Simulation summary

crystal & symmetry & system & functional & result \\
\hline
Pr$_2$O$_2$Se & P$\bar{3}$m1, No. 164 & - & r²SCAN & vib. free energy (50 K) 43 meV atom⁻¹; vib. free energy (100 K) 40 meV atom⁻¹; vib. free energy (200 K) 26 meV atom⁻¹; vib. free energy (298 K) 1 meV atom⁻¹; vib. free energy (600 K) -114 meV atom⁻¹; vib. free energy (1000 K) -324 meV atom⁻¹ \\
GeNb2O6 & Cc & electrons & r2SCAN+SOC & peak thermoelectric power factor per relaxation time at 300 K 15 ×10¹⁰ W/(m K² s); peak thermoelectric power factor per relaxation time at 600 K 20 ×10¹⁰ W/(m K² s); peak thermoelectric power factor per relaxation time at 900 K 22 ×10¹⁰ W/(m K² s) \\